amorphous Ga-Zn oxide (Ga:Zn = 1:5), Ga atom (neighbours O at 1.83, 1.85 and 1.86 Å; nearest metal Zn at 2.70 Å; 1.56 Å from the defect) with the most spin in its sphere at an O vacancy with one H 3.4 Å away (charge 0; as H on metal; the missing O was bonded to 1 Ga and 3 Zn; the metals nearest to the vacant site are Ga at 1.6 Å, Zn at 1.9 Å, Zn at 2.4 Å, Zn at 2.5 Å and Zn at 3.3 Å); LAK on r2SCAN geometries (remark: a learned potential made the glass; the structure isn't a minimum in HSE06; this form is never the stable one in HSE06); net s spin on the atom (in its PAW sphere): 0.068 electrons; net p spin on the atom (in its PAW sphere): 0.105 electrons; net d spin on the atom (in its PAW sphere): 0.010 electrons
otherwise bare AlN(0001) with a 2x2 array of Al adatoms, neutral Sb atom on N's site, A$_{cell}$ = 1.00 nm²; r2SCAN+rVV10 (remark: includes a rearrangement of the surface); change in the cell's outward dipole (with Sb in the second atomic layer, from the slab with Sb in the sixth atomic layer): -0.46 e Å; change in the cell's outward dipole (with Sb in the fourth atomic layer, from the slab with Sb in the sixth atomic layer): -0.11 e Å
monoclinic HfO2 in P21/c, Ca on Hf's site next to Ta on Hf's site, charge -2, spin 1/2, about C1 symmetry, nucleus: Hf with 7 O at 2.05 to 2.24 Å, 3.41 Å from the atom with the most spin; DD-PBE0 on HSE06 geometries; net spin on the atom (in its Voronoi cell): 0.008 electrons
gaseous PhNMe2, name: N,N-dimethylaniline; G0W0@ωB97X-D3(BJ)//ωB97X-D3(BJ); binding energy of occupied level 1 (counted from the highest, with levels of like energy grouped): 7.4 eV; binding energy of occupied level 2 (counted from the highest, with levels of like energy grouped): 9.0 eV; binding energy of occupied level 3 (counted from the highest, with levels of like energy grouped): 10.2 eV; binding energy of occupied level 4 (counted from the highest, with levels of like energy grouped): 11.8 eV; binding energy of occupied level 5 (counted from the highest, with levels of like energy grouped): 12.4 eV; binding energy of occupied level 6 (counted from the highest, with levels of like energy grouped): 12.4 eV
surface reaction SiH$_{4}$* + Br* → SiH$_{3}$* + HBr* on the Si-terminated Mo$_{5}$Si$_{3}$(110) surface; harmonic transition-state theory on r2SCAN+rVV10//rev-vdW-DF2 (remark: the same calculation in rev-vdW-DF2 missed its lab check on barriers); log10 of the forward rate constant in s⁻¹ (200 °C, per site at unit coverages): -6.8; log10 of the forward rate constant in s⁻¹ (300 °C, per site at unit coverages): -3.2; log10 of the forward rate constant in s⁻¹ (400 °C, per site at unit coverages): -0.7; log10 of the backward rate constant in s⁻¹ (300 °C, per site at unit coverages): 7.9
capacitor at V = 0 (film: wurtzite Zn$_{0.67}$Mg$_{0.33}$O (0001), both electrodes: IrAl (001) with Ir termination), film thickness: 8 cation planes, alloy order: zigzag minority-cation chains, electrodes: CsCl-type IrAl strained to the film, interfaces: abrupt, single domain; r2SCAN+rVV10 (remark: not checked against measurements); lower principal strain of the electrode to fit the film (positive if tensile): -6.2 %; higher principal strain of the electrode to fit the film (positive if tensile): -2.5 %
molybdenum (Mo) in Im$\bar{3}$m, ordered W-for-Mo substitution (1 per 16 Mo sites), charge-neutral Mo$_{15}$W cell with Pm-3m symmetry, uniaxial tensile loading along [100], all other stress components relaxed to zero; DFT (r2SCAN); transverse strain (perpendicular to the load and to [010], at 1% tensile strain): -0.2 %; transverse strain (perpendicular to the load and to [010], at 2.5% tensile strain): -0.6 %; transverse strain (perpendicular to the load and to [010], at 5% tensile strain): -1.2 %; transverse strain (perpendicular to the load and to [010], at 7.5% tensile strain): -1.8 %; transverse strain (perpendicular to the load and to [010], at 10% tensile strain): -2.4 %; transverse strain (perpendicular to the load and to [010], at 12.5% tensile strain): -3.2 %
encounter complex of SnCl$_{4}$ and HN(CH$_{3}$)$_{2}$ in the gas-phase protolysis yielding Sn(N(CH$_{3}$)$_{2}$)Cl$_{3}$ and HCl, multiplicity = 1; ωB97X-D3(BJ); H-Cl distance (bond that the reaction forms): 3.00 Å; H-Cl Mayer bond order (bond that the reaction forms): 0.00
substitutional B at the C dangling-bond site (three Si neighbours) near the interface between Al$_{2}$O$_{3}$ and 4H-SiC(0001), interface 2 (Al$_{2}$O$_{3}$ on the carbon face, (000$\bar{1}$), of 4H-SiC), 1.1 Å into the 4H-SiC; hybrid DFT (HSE06) (remark: one site in one model; this method missed its lab check); isotropic B-11 hyperfine coupling of the atom with the most spin (charge state -1): 109.6 MHz
amorphous indium gallium oxide with an atomic In:Ga ratio of 1:5, O atom (bonded to 1 In and 2 Ga; 3.31 Å from the defect) at interstitial H (charge +1; as a hydroxyl; nearest metals Ga at 2.5 Å, Ga at 2.6 Å, In at 2.8 Å, Ga at 2.8 Å and Ga at 2.8 Å); DFT (r2SCAN) (remark: such values missed their lab check; a learned potential made the glass; includes a lasting rearrangement of the glass); quadrupole coupling C_Q of ¹⁷O: 5.75 MHz; field-gradient asymmetry η: 0.89
SiH$_{3}$N(CH$_{3}$)$_{2}$* dissociation to SiH$_{2}$N(CH$_{3}$)$_{2}$* + H* on the (111) face of Si-terminated NiSi$_{2}$ carrying 3.5 N(CH$_{3}$)$_{2}$ per nm², slab cell with a surface area of 1.15 nm²; r2SCAN+rVV10//rev-vdW-DF2 (remark: the same calculation in rev-vdW-DF2 missed its lab check on clean surfaces' barriers; it binds differently on the clean surface); energy of the transition state less that on the clean surface, both relative to the gas: 1.11 eV
bare, unpassivated ($\bar{1}$11) surface of the monoclinic polymorph of ZrO$_{2}$, N atom (in C2H6N; bonded to 2 C, and to Zr of the surface; N-C 1.43 to 1.45 Å, N-surface Zr 2.13 Å) of the adsorbed product of the step Hf(NMe2)3* → Hf(NMe2)2* + NMe2* (earlier: Hf(NMe2)4 dissociates at its bond to NMe2), at a coverage of 0.75/nm²; PBEsol ΔSCF on r2SCAN+rVV10 geometries (remark: its lab check passed, but had no case like this; the product may have lower forms); core-level N 1s binding energy (from the vacuum level of the adsorbate-free surface, calibrated to one measured line): 402.83 eV
(111) surface of silicon with one H atop every top-layer Si atom, etch step (*Si)2SiI2 + I(g) → (*Si)SiI3 + *Si• (I• breaking the Si-Si back bond; once the site has reacted with 1 HI), 1.15 nm² slab cell; r2SCAN+rVV10 (remark: its electronic state is in doubt; without the halogen atom's spin-orbit coupling); zero-point correction to the transition-state energy (relative to the separated reactants): -0.02 eV
a-InGaZnO (In:Ga:Zn = 3:2:1), O atom (neighbours Ga at 1.82 Å (which has 4 O), Ga at 1.93 Å (4 O), In at 2.08 Å (5 O); 2.7 Å from the defect) at an O vacancy (charge +2; the missing O was bonded to 2 In and 1 Ga; nearest metals In at 2.0 Å, In at 2.4 Å, Ga at 2.6 Å, Ga at 3.0 Å and Ga at 3.4 Å); r2SCAN with a full core hole (remark: such values missed their lab check; a learned potential made the glass); shift of the onset of the O K-edge absorption (relative to the same atom without the defect): -0.19 eV; shift of the centroid of the O K-edge absorption (relative to the same atom without the defect): -0.05 eV
H interstitial near where pseudomorphic In$_{0.5}$Ga$_{0.5}$As meets the (001) face of InP, 3.1 Å into the In0.5Ga0.5As from interface 1, bonded to 1 As at charge +1, bonded to 1 Ga at charge -1, Fermi level at the VBM of In0.5Ga0.5As, against H2 molecules; DFT (r2SCAN) (remark: one site in one model; its depth differs with its charge; not checked against measurements); formation energy (charge -1): 1.91 eV
3C-SiC in F-43m, Zn on Si's site, 3C polytype, charge 0, spin 1, about C3v symmetry, nucleus: Zn with 4 C at 1.96 to 2.09 Å, part of the defect, 2.08 Å from the atom with the most spin; hybrid DFT (HSE06) (remark: the isotropic part lacks core polarization); isotropic ⁶⁷Zn hyperfine coupling a: -45.7 MHz; axial ⁶⁷Zn hyperfine coupling b (A∥ = a + 2b): -6.06 MHz
reaction [Cd(C$_{2}$H$_{3}$O$_{2}$)(H$_{2}$O)$_{6}$]⁺ + C$_{2}$H$_{3}$O$_{2}$⁻ ⇌ [Cd(C$_{2}$H$_{3}$O$_{2}$)$_{2}$(H$_{2}$O)$_{3}$] + 3 H$_{2}$O in aqueous solution, ligand, in any protonation state: acetate; ωB97M-V/SMD//B3LYP-D4 with no outer waters (remark: this method missed its lab check; the method's mean absolute error on like measurements is 9.3 log units); log10 of the binding constant at 25 °C: 9.3; standard Gibbs energy of reaction at 25 °C: -53.3 kJ/mol
a single Rh adatom at an A step (with a square microfacet) of Ag(111); transition-state theory on r2SCAN+rVV10 (remark: this method missed its lab check on barriers; the adatom is metastable, as it's lower once it enters or rearranges the surface; only a scale, as the barrier is under 3 kT); rate per path of hopping on the terrace (100 °C): 9.8e+10 s⁻¹; rate per path of hopping on the terrace (250 °C): 2.1e+11 s⁻¹; rate per path of hopping on the terrace (400 °C): 3.1e+11 s⁻¹
reaction Cu(hfac)(vtms)* → Cu(CF3C(O)CC(CF3)O)(vtms)* + H* on Al-terminated θ-CuAl2(001) precovered with 21.9 Cu per nm², 1.83 nm² cell, hfac: hexafluoroacetylacetonate, vtms: vinyltrimethylsilane, SiC5H12; rev-vdW-DF2 (remark: this method missed its lab check on clean surfaces' barriers; the surface itself rearranges; counts from the reactant's rearranged layer; the top may be too high, as its layer is in a higher form than the reactant's; the layer is metastable); energy of the transition state relative to the gas-phase reactant: -0.38 eV
a-InGaZnO$_{4}$, In atom (neighbours O at 2.04, 2.07, 2.12, 2.14 and 2.20 Å; nearest metal Ga at 3.15 Å; 3.76 Å from the defect) at an O vacancy holding one H (charge 0; as H on metal; the missing O was bonded to 1 In, 2 Ga and 1 Zn; nearest metals Ga at 1.8 Å, Zn at 2.1 Å, In at 2.3 Å, Ga at 2.4 Å and In at 3.3 Å); DFT (r2SCAN) (remark: not checked against measurements; a learned potential made the glass; it may ionize in a larger cell; this method's Ga and In couplings were 30 to 70% too small in two measured radicals; the isotropic part lacks core polarization; this form is never the stable one in HSE06); isotropic ¹¹⁵In hyperfine coupling: 120 MHz; principal ¹¹⁵In hyperfine value (smallest in size): 117 MHz; principal ¹¹⁵In hyperfine value (middle in size): 118 MHz; principal ¹¹⁵In hyperfine value (largest in size): 125 MHz
amorphous gallium zinc oxide with an atomic Ga:Zn ratio of 1:1, Ga atom (neighbours O at 1.83, 1.85, 1.93, 1.99 and 2.18 Å; nearest metal Zn at 2.94 Å; 4.87 Å from the defect) at an O vacancy holding one H (charge 0; as H on metal; the missing O was bonded to 3 Ga; nearest metals Ga at 1.9 Å, Ga at 2.0 Å, Ga at 2.4 Å, Zn at 2.9 Å and Zn at 3.4 Å); HSE06 on r2SCAN geometries (remark: not checked against measurements; a learned potential made the glass; it may ionize in a larger cell; this method's Ga and In couplings were 30 to 70% too small in two measured radicals; the isotropic part lacks core polarization; this form is never the stable one in HSE06); isotropic ⁶⁹Ga hyperfine coupling: 64.8 MHz; principal ⁶⁹Ga hyperfine value (smallest in size): 63.9 MHz; principal ⁶⁹Ga hyperfine value (middle in size): 64.3 MHz; principal ⁶⁹Ga hyperfine value (largest in size): 66.2 MHz
O/Ru(0001) at θ = 1/4 ML, hcp hollow sites, (2×2), band of the C-C stretch of CH bonded to two C and Pt (mixed with the bend of CH bonded to two C and Pt; the 3rd highest in wavenumber of 4 such; one mode per cell) at the reacting site after the step Pt(MeCp)Me3 → C9H15Pt* + H* (Pt(MeCp)Me3 dissociates at a C-H bond of the ring's methyl), 1.0 nm² per periodic cell; r2SCAN+rVV10 (remark: not checked against measurements; the product may have lower forms); infrared intensity (per cell, field normal to the surface): 0.0 km/mol
tetragonal barium titanium oxide, lead-for-titanium substitution; hybrid DFT (HSE06) (remark: the perfect host is probably unstable at 0 K; this charge state isn't settled); distance from the Pb atom to its nearest neighbour, O (charge +1): 2.11 Å; displacement of the Pb atom from the lattice site (charge +1): 0.10 Å; distance from the Pb atom to its nearest neighbour, O (charge 0): 2.11 Å; displacement of the Pb atom from the lattice site (charge 0): 0.10 Å; distance from the Pb atom to its nearest neighbour, O (charge -2): 2.29 Å; displacement of the Pb atom from the lattice site (charge -2): 0.04 Å
germanium-I, divacancy, charge-state-specific ground-state geometry; hybrid DFT (HSE06) (remark: the spin is unsure); relaxation volume (charge -3, Fermi level at the valence band top): -27.6 Å³; relaxation volume (charge -3, Fermi level at the conduction band bottom): -51.9 Å³; slope of the formation energy with tensile biaxial strain in the (001) plane (charge -3, Fermi level at the valence band top, minimum over orientations): 143 meV/%; slope of the formation energy with tensile biaxial strain in the (001) plane (charge -3, Fermi level at the valence band top, maximum over orientations): 201 meV/%; slope of the formation energy with tensile strain under uniaxial stress along [110] (charge -3, Fermi level at the valence band top, minimum over orientations): 52 meV/%; slope of the formation energy with tensile strain under uniaxial stress along [110] (charge -3, Fermi level at the valence band top, maximum over orientations): 145 meV/%